Calculated properties

r2SCAN+rVV10 run on non-crystalline Al2O3 carrying 7.2 fluorine atoms per nm² of surface, F atom (bonded to 3 Al of the surface) of reacted HF (split into F (on Al) and H (on O)), θ = 0.90 nm⁻² (remark: one small patch, and a learned potential made the glass; the surface is metastable, as it has a lower form; other products may be lower) finished: distance from F to the nearest surface Al atom = 1.85 Å, max. F-Al bond length (adsorbate-substrate) = 2.13 Å, Δz above the uppermost heavy atom of the adsorbate-free surface = -4.1 Å